{"formula": "splitting of Si(CH3)3(OH)* into co-products Si(CH3)2(OH)* and CH3* on the (0001) face of ruthenium", "xc": "non-spin-polarized r2SCAN+rVV10//rev-vdW-DF2 in VASP", "remark": "the same calculation in rev-vdW-DF2 missed its lab check; these minima needn't be the lowest", "forward barrier from the local minimum just before the transition state [eV]": 0.764, "reverse barrier from the local minimum just after the transition state [eV]": 1.205}
{"formula": "the reaction CH3NCH* → CH3NC* + H* on Mo(321)", "xc": "RPBE//rev-vdW-DF2", "remark": "not checked against measurements", "reaction energy (each species adsorbed separately) [eV]": -0.43}
{"formula": "clean TiN(100)", "case": "reaction [C4H9S]* + MoO2Br2 → Br* + [C4H9S]MoO2Br at a full inhibitor layer of butanethiol (bound by BuSH → C4H9S* + ½ H2; 5.6 per nm²), in-plane cell area 1.78 nm²", "xc": "optB88-vdW//r2SCAN+rVV10", "remark": "not checked against measurements; from a constrained structure, not a true saddle; the reference layer relaxed to a lower form; the top may be a constrained point on the way into the layer", "transition-state energy (relative to the separated reactants) [eV]": 1.46}
{"formula": "c-indium oxide", "case": "substitutional Bi on the In site (Bi_In), 6-coordinate In site, mean In–O bond length 2.19 Å, spin-only moments 0 μB (charge +2) and 1 μB (charge +1), charge +2 in a higher-lying local minimum", "xc": "HISS", "remark": "from an extrapolated curve; such values missed their lab check", "relaxation energy (charge +1, from the geometry of charge +2) [eV]": 1.12, "Huang Rhys factor (charge +1, from the geometry of charge +2)": 21}